Computed values

monoclinic HfO2 (space group P21/c), S on O's site, on the O site with 3 Hf neighbours at a mean 2.08 Å, net spin 0 μB at charge +6 and 1 μB at charge +5, in a metastable form at charge +6; DD-r2SCAN (remark: it has rearranged away from the named sites; the same atoms are lower as another defect; one charge is never the lowest (negative U); an unsure charge correction; such values missed their lab check); photon energy of vertical emission on electron capture at charge +6, if radiative 2.37 eV
diamond cubic Si, hydrogen-vacancy pair (H_i–V_Si), total spin moment of 1 μB in the 0 charge state and 2 μB in the -1 charge state; HISS (remark: the spin is unsure; such values missed their lab check); photon energy of vertical emission on electron capture at charge 0, if radiative 0.18 eV; vertical excitation energy from the defect level to the CBM, initial charge state -1 0.60 eV; Eem^vert (h⁺ capture, initial q = -1) 0.82 eV; vertical photoionisation energy for hole release from charge state 0 1.25 eV
α-quartz SiO2 (space group P3221), As on Si's site, net spin 1 μB at charge 0 and 0 μB at charge -1; HSE06 (remark: one charge is never the lowest (negative U); such energies were too low in their lab check); photon energy of vertical emission on electron capture at charge 0, if radiative 1.65 eV; vertical excitation energy from the defect level to the CBM, initial charge state -1 5.05 eV; Eem^vert (h⁺ capture, initial q = -1) 2.77 eV; vertical photoionisation energy for hole release from charge state 0 6.17 eV
diamond-cubic Ge, substitutional platinum (PtGe), total spin moment of 1 μB in the +1 charge state and 0 μB in the 0 charge state; r2SCAN (remark: the spin is unsure; such energies were too low in their lab check); photon energy of vertical emission on electron capture at charge +1, if radiative 0.42 eV